Computed values

W(100) without adsorbates, one impact of a neutral 8 eV He atom, incident along the normal, on a line that passes 1.45 Å from W at the top and 1.70 Å from W at the top, slab at 0 K; r2SCAN molecular dynamics (remark: one trajectory, not a mean); largest depth attained by He along the inward normal from the uppermost host atom (negative above it) 0.10 Å; nearest approach of the impinging particle to any tungsten atom 1.48 Å; max. recoil KE of any W slab atom 0.23 eV